First-principles data

## bixbyite Y2O3, (001) in-plane biaxial strain of -2%
PBEsol results
electron effective mass: 0.53 electron masses

## ordered Ge2Sn0.5Si0.5N4 (space group #160), +1% (0001) biaxial strain, out-of-plane dimension fixed
PBEsol results
remark: doubtful
electron effective mass: 0.56 electron masses

## titanium tin oxide TiSn3O8 (space group #3)
PBE results
electron effective mass: 0.29 electron masses

## lead titanium tin oxide Pb2TiSnO6 (space group #123)
PBE results
remark: doubtful
electron effective mass: 0.75 electron masses